Simulation summary

r2SCAN meta-GGA run on Rh2Te (space group P-62m) finished: enthalpy of formation = -0.18 eV atom⁻¹
r2SCAN meta-GGA run on Pd4Ag3Sb (space group I4/mmm) finished: magnitude of CQ(Sb) = 63.9 MHz, highest nuclear quadrupole resonance frequency of antimony = 19.2 MHz
r²SCAN+rVV10 run on trigonal Bi₃Sr₉N₂ (space group #164) finished: plasma energy ħω_p = 2.06 eV, root-mean-square Fermi velocity = 4.78 ×10⁵ m/s, interconnect figure of merit ρλ = 57.2 ×10⁻¹⁶ Ω m², minimum plasma frequency = 1.92 eV, largest intraband plasma frequency = 2.13 eV, ρλ product along the best axis = 54.0 ×10⁻¹⁶ Ω m²
r²SCAN+U run on orthorhombic Mn₃ClF₅ (space group #65) finished: enthalpy of formation = -2.70 eV atom⁻¹
r²SCAN+rVV10 shifted to the HSE06 gap run on triclinic C₈H₈INO₄S (space group #2) finished: zero-frequency electronic refractive index = 1.79, ε∞ = 3.21, n(589 nm) = 1.84, Δn (long-wavelength limit) = 0.374, birefringence value (Δn) at λ = 589 nm = 0.421, constringence = 24
r2SCAN meta-GGA run on hexagonal AlTi₄C₂As (space group #187) finished: average volume per atom = 13.6 Å³ per atom
r²SCAN shifted to the HSE06 gap run on tolovkite (IrSbS) (space group #198) finished: zero-frequency electronic refractive index = 3.65, ε∞ = 13.3, n(589 nm) = 4.26, direct absorption edge (α = 1 μm⁻¹) = 2.33 eV, calculated blueshift of the absorption onset from the bandgap = 0.12 eV, direct absorption edge (α = 10 μm⁻¹) = 2.51 eV
r2SCAN meta-GGA run on cubic HgMgK₂F₆ (space group #225) finished: mean Bader atomic volume of potassium = 19.7 Å^3, mean Bader atomic volume of magnesium = 4.4 Å^3, mean Bader atomic volume of mercury = 17.1 Å^3, mean Bader atomic volume of fluorine = 15.2 Å^3
r2SCAN meta-GGA run on moganite (silica) finished: mean Bader charge on silicon atoms = 3.36 e, mean Bader charge on oxygen atoms = -1.68 e
HSE06 hybrid DFT run on Li2FeOsO6 (space group R3) finished: largest sphere-integrated Fe moment magnitude = 3.92 Bohr magnetons, largest sphere-integrated Os moment magnitude = 0.43 Bohr magnetons, largest sphere-integrated O moment magnitude = 0.11 Bohr magnetons
r²SCAN+rVV10 run on orthorhombic Ca₅As₄ (space group #64) finished: elastic stiffness constant C44 = 24.6 GPa, elastic stiffness constant C55 = 39.2 GPa, elastic stiffness constant C66 = 18.2 GPa
r2SCAN meta-GGA run on Ca2ZnSi (space group P21/m) finished: mean Bader atomic volume of calcium = 15.7 Å^3, mean Bader atomic volume of zinc = 30.0 Å^3, mean Bader atomic volume of silicon = 37.4 Å^3
r2SCAN meta-GGA run on tetragonal ZnPt₅V₄ (space group #123) finished: average volume per atom = 14.2 Å³ per atom
r2SCAN meta-GGA run on Mg3In (space group Pmmm) finished: PDOS(EF) of indium 5s orbitals per eV per atom of In = 0.090, PDOS(EF) of indium 5p orbitals per eV per atom of In = 0.43
r2SCAN meta-GGA run on Rb2CaCeO4 (space group P2/m) finished: hole mass 8° off [101̄] = 0.98 m_0, b-axis hole mass mh,b = 4.8 m_0, hole effective mass along [101] = 5.7 m_0
r2SCAN meta-GGA run on LuRhO3 (space group Pnma) finished: oxygen 2p occupation number per atom = 4.9, band center ε_2p − E_VBM of occupied O states = -4.18 eV
r²SCAN+rVV10 shifted to the HSE06 gap run on orthorhombic Ag₂LiKI₄ (space group #23) finished: refractive index at 589 nm for light polarized along a = 2.24, n (E ∥ b, λ = 589 nm) = 2.18, nc(589 nm) = 2.04
r2SCAN meta-GGA run on Mg2ZnAl (space group Pmmm) finished: reflectivity (450 nm) = 85 %, reflectivity (550 nm) = 84 %, reflectivity (633 nm) = 82 %, reflectivity (650 nm) = 81 %
r2SCAN meta-GGA run on orthorhombic Pt₈Sr₂Ge (space group #38) finished: zz component of the Sr electric-field-gradient tensor in its principal axis system = 2.77 ×10²¹ V/m², electric field gradient asymmetry η at the strontium nucleus = 0.66, magnitude of CQ(Sr) = 20.4 MHz, highest nuclear quadrupole resonance frequency of strontium = 3.28 MHz, zz component of the Ge electric-field-gradient tensor in its principal axis system = -8.47 ×10²¹ V/m², electric field gradient asymmetry η at the germanium nucleus = 0.55
r2SCAN meta-GGA run on tetragonal Rh₁₂MnCr₃ (space group #123) finished: density of states at the Fermi level = 1.05 per eV per atom
r2SCAN meta-GGA run on V4CoIr4 (space group I4/mmm) finished: mean Bader charge on vanadium atoms = 0.98 e, mean Bader charge on cobalt atoms = 0.02 e, mean Bader charge on iridium atoms = -0.98 e
r2SCAN meta-GGA run on monoclinic Au₂Pd₂Mn (space group #12) finished: maximum sphere-projected spin moment = 4.26 Bohr magnetons
r2SCAN meta-GGA run on monoclinic Al₂CuY₂ (space group #12) finished: elastic stiffness constant C44 = 58.7 GPa, elastic stiffness constant C55 = 39.8 GPa, elastic stiffness constant C66 = 43.7 GPa, elastic stiffness constant C15 = -3.8 GPa, elastic stiffness constant C25 = 4.3 GPa, elastic stiffness constant C35 = -3.7 GPa
r2SCAN meta-GGA run on Pd8GaSi2 (space group C2/m) finished: elastic stiffness constant C46 = 2.2 GPa
r²SCAN+U run on tetragonal Cr₂YLaO₈ (space group #119) finished: E_hull = 24 meV/atom, ρ = 4.52 g/cm^3
r2SCAN meta-GGA run on CaTa3S6 (space group P63/mcm) finished: magnitude of CQ(S) = 3.36 MHz, highest nuclear quadrupole resonance frequency of sulfur = 1.73 MHz
r²SCAN+rVV10 run on monoclinic C₆H₇N₃O₂ (space group #14) finished: electron density-of-states effective mass = 12 m_0, CB effective density of states at room temperature = 1.1e+21 cm^-3, energy of the next conduction band above the lowest one = 0.00 eV, effective mass (holes) = 3.7 m_0, effective hole mass for density of states calculations = 5.7 m_0, Nv at room temperature = 3.4e+20 cm^-3
r²SCAN+rVV10 run on orthorhombic NiHo₅Sb₂ (space group #62) finished: average volume per atom = 25.5 Å³ per atom
r2SCAN meta-GGA run on monoclinic V₂AgLiO₄F₄ (space group #13) finished: silver 4d occupation number per atom = 9.8, band center ε_4d − E_VBM of occupied Ag states = -1.29 eV, vanadium 3d occupation number per atom = 2.8, band center ε_3d − E_VBM of occupied V states = -4.26 eV, oxygen 2p occupation number per atom = 4.7, band center ε_2p − E_VBM of occupied O states = -3.40 eV
r2SCAN meta-GGA run on tetragonal TiZrSb (space group #139) finished: zz component of the Zr electric-field-gradient tensor in its principal axis system = -6.34 ×10²¹ V/m², electric field gradient asymmetry η at the zirconium nucleus = 0.00, magnitude of CQ(Zr) = 27.0 MHz, highest nuclear quadrupole resonance frequency of zirconium = 8.09 MHz, zz component of the Ti electric-field-gradient tensor in its principal axis system = -2.94 ×10²¹ V/m², electric field gradient asymmetry η at the titanium nucleus = 0.06
r2SCAN meta-GGA run on tetragonal Ga₂CuPt₆ (space group #136) finished: plasma energy ħω_p = 3.96 eV, root-mean-square Fermi velocity = 3.70 ×10⁵ m/s, interconnect figure of merit ρλ = 13.7 ×10⁻¹⁶ Ω m², minimum plasma frequency = 3.85 eV, largest intraband plasma frequency = 4.01 eV, ρλ product along the best axis = 13.3 ×10⁻¹⁶ Ω m²
r²SCAN+rVV10 shifted to the HSE06 gap run on triclinic NiTb₆Br₁₀ (space group #2) (remark: 4f levels left out) finished: calculated blueshift of the absorption onset from the bandgap = 0.11 eV, direct absorption edge (α = 10 μm⁻¹) = 1.14 eV, direct-transition absorption coefficient α(589 nm) = 9.5 per μm, ideal solar cell efficiency for a 0.5 μm thick absorber with direct absorption only = 23.6 %